{"formula": "amorphous In-Zn oxide (In:Zn = 1:2)", "case": "O atom (bonded to 1 In and 3 Zn; 2.68 Å from the defect) at an O vacancy (charge +2; the missing O was bonded to 4 Zn; nearest metals Zn at 2.0 Å, Zn at 2.4 Å, Zn at 2.8 Å, Zn at 2.8 Å and Zn at 3.1 Å)", "xc": "r2SCAN meta-GGA", "remark": "such values missed their lab check; a learned potential made the glass; includes a lasting rearrangement of the glass", "quadrupole coupling C_Q of ¹⁷O [MHz]": 1.95, "field-gradient asymmetry η": 0.37}